rhombohedral HfSHBr in R3m, 2D form, thickness of 2 layers by LDA (VWN) → calculated E_g 0.7 eV